isolated Cu adatom on Cu(100) with 0.25 ML of In substituted into the surface layer
functional: GGA-PBEsol
remark: the same calculation in r2SCAN+rVV10 missed its lab check on metal adatoms; the adatom is metastable, as it's lower once it enters or rearranges the surface; the added element's arrangement is assumed
adsorption energy from the free atom (negative if bound): -3.176 eV

single molybdenum atom on the (0001) face of ruthenium
functional: r2SCAN+rVV10
remark: this method missed its lab check on metal adatoms
adsorption energy from the free atom (negative if bound): -5.057 eV